Simulation summary

formula  space group  system  method  result
TbMn6Sn6(10-10) slab  #191  terminated by TbMn2Sn2 over 2 Sn and, on the other side, terminated by 2 Sn over 4 Mn  r2SCAN  mean specific surface energy 0.90 J/m²; mean direction-averaged surface stress (tensile positive) 0.9 N/m
RbCr3S5(001) slab  #12  terminated by half a plane of Cr over S  r2SCAN  mean specific surface energy 0.79 J/m²; energy of occupied surface states above the valence band maximum 0.45 eV; offset of the empty surface band minimum below the bulk CBM 0.52 eV; mean direction-averaged surface stress (tensile positive) -0.1 N/m
HfZr5N5(20-1) slab  #12  terminated by Zr3N2 over HfZr2N3 and, on the other side, terminated by HfZr2N3 over Zr3N2  r2SCAN  mean specific surface energy 1.65 J/m²; mean direction-averaged surface stress (tensile positive) 3.8 N/m
Sr3V2H2O5  Immm  (101) surface, ending in H over Sr and H and, on the other side, ending in Sr over O  r2SCAN  mean specific surface energy 1.26 J/m²; energy of occupied surface states above the valence band maximum 0.34 eV; mean direction-averaged surface stress (tensile positive) 0.6 N/m
ScSnTaO6  P42nm  (102) surface, ending in O over Sn and, on the other side, ending in O over Sc  r2SCAN  mean specific surface energy 1.55 J/m²; mean direction-averaged surface stress (tensile positive) 0.0 N/m
ScHf3N4  Pm-3m  (210) surface, ending in half a plane of Hf2N2 over ScHfN2  r2SCAN  mean specific surface energy 2.46 J/m²; mean direction-averaged surface stress (tensile positive) 2.1 N/m
YNiGe3(001) slab  #65  terminated by YGe over NiGe2 and, on the other side, terminated by NiGe2 over YGe  r2SCAN  mean specific surface energy 1.41 J/m²; mean direction-averaged surface stress (tensile positive) 1.6 N/m
BaPdSn3  I4mm  (001) surface, ending in Ba over Sn and, on the other side, ending in Pd over 2 Sn  r2SCAN  mean specific surface energy 0.75 J/m²; mean direction-averaged surface stress (tensile positive) -0.2 N/m
CuGaO2(011) slab  #33  terminated by Cu over O and, on the other side, terminated by O over Ga and O  r2SCAN  mean specific surface energy 1.01 J/m²; mean direction-averaged surface stress (tensile positive) -1.7 N/m
Cs4TlSbCl12(101) slab  #141  terminated by Cl (out of SbCl3) over half a plane of Cl, 2 Cs, TlCl3 (out of TlCl4) and Cs2Cl2 and, on the other side, terminated by Cl (out of TlCl4) over half a plane of Cl, SbCl2 (out of SbCl3) and Cl  r²SCAN+rVV10  mean specific surface energy 0.23 J/m²; energy of occupied surface states above the valence band maximum 0.13 eV; mean direction-averaged surface stress (tensile positive) 0.0 N/m
ZrNi2Al5(101) slab  #139  terminated by Al over Al and Ni and, on the other side, terminated by Al over Ni  r2SCAN  mean specific surface energy 1.95 J/m²; mean direction-averaged surface stress (tensile positive) 1.3 N/m
NdAgPb  P63mc  (0001) surface, ending in half a plane of Nd over Ag and, on the other side, ending in half a plane of Nd over Pb  r2SCAN  mean specific surface energy 1.14 J/m²; mean direction-averaged surface stress (tensile positive) -0.2 N/m
ZnBeSi2N4(102) slab  #82  terminated by ZnBeSi2N3 over N and, on the other side, terminated by N over ZnBeSi2N3  r2SCAN  mean specific surface energy 2.48 J/m²; energy of occupied surface states above the valence band maximum 1.29 eV; offset of the empty surface band minimum below the bulk CBM 0.58 eV; mean direction-averaged surface stress (tensile positive) -0.5 N/m
B2 YMg  Pm-3m  (100) surface, ending in Mg over Y and, on the other side, ending in Y over Mg  r2SCAN  mean specific surface energy 1.03 J/m²; mean direction-averaged surface stress (tensile positive) 1.4 N/m
Cu2HgSnSeS3  Cm  (11-1) surface, ending in Hg over S and, on the other side, ending in S over Cu  r2SCAN  mean specific surface energy 0.53 J/m²; mean direction-averaged surface stress (tensile positive) 0.7 N/m
Sc3Ir4Al(011) slab  #47  terminated by half a plane of ScIr over IrAl and, on the other side, terminated by half a plane of ScIr over ScIr and ScIr  r2SCAN  mean specific surface energy 2.43 J/m²; mean direction-averaged surface stress (tensile positive) 3.1 N/m
Bi4V2O11(111) slab  #8  terminated by half a plane of O over Bi and Bi  r2SCAN  mean specific surface energy 0.47 J/m²; energy of occupied surface states above the valence band maximum 0.12 eV; offset of the empty surface band minimum below the bulk CBM 0.43 eV; mean direction-averaged surface stress (tensile positive) 0.3 N/m
Fe2CoGa  F-43m  (111) surface, ending in Fe over Ga and, on the other side, ending in Fe over Co  r2SCAN  mean specific surface energy 2.22 J/m²; mean direction-averaged surface stress (tensile positive) 0.4 N/m
Sn3GeTe4(100) slab  #123  terminated by half a plane of Sn2Te2 over SnGeTe2  r²SCAN+rVV10  mean specific surface energy 0.47 J/m²; mean direction-averaged surface stress (tensile positive) 0.3 N/m
Ti3Rh2In3(11-20) slab  #189  terminated by 2 Rh over Ti and, on the other side, terminated by 2 In over In  r2SCAN  mean specific surface energy 1.62 J/m²; mean direction-averaged surface stress (tensile positive) 2.3 N/m
mawsonite (Cu6Fe2SnS8)  -  (100) surface plane, terminated by Cu2S2 over CuFe2S2 and, on the other side, terminated by CuSnS2 over Cu2S2  r2SCAN  mean specific surface energy 0.57 J/m²; mean direction-averaged surface stress (tensile positive) 0.4 N/m
MnCoGe  P3m1  (10-12) surface, ending in Ge over Co and 2 Mn and, on the other side, ending in Co over Ge and 2 Mn  r2SCAN  mean specific surface energy 1.29 J/m²; mean direction-averaged surface stress (tensile positive) 1.4 N/m
HfTeO5(110) slab  #15  terminated by O over O and 2 Te and, on the other side, terminated by O over O, O and Hf  r2SCAN  mean specific surface energy 1.32 J/m²; energy of occupied surface states above the valence band maximum 0.86 eV; mean direction-averaged surface stress (tensile positive) 0.9 N/m
MnAlCrO4(001) slab  #74  terminated by half a plane of Mn over 2 O and 2 Cr and, on the other side, terminated by half a plane of Mn over 2 O and 2 Al  r²SCAN+U  mean specific surface energy 1.50 J/m²; energy of occupied surface states above the valence band maximum 0.88 eV; offset of the empty surface band minimum below the bulk CBM 0.70 eV; mean direction-averaged surface stress (tensile positive) 0.6 N/m